Simulation summary

| Formula | Case | Functional | e²qQ/h for ⁶⁹Ga [MHz] | Spin-up minus spin-down electron count in the atom's Voronoi cell [electrons] |
|---|---|---|---|---|
| wurtzite gallium mononitride | molybdenum in an interstitial position (Mo_i), charge +3, spin 3/2, about Cs symmetry, nucleus: Ga with 4 N at 1.93 to 2.00 Å, 3.68 Å from the atom with the most spin, mean of 2 alike | r2SCAN on HSE06 geometries | 15.0 | 0.010 |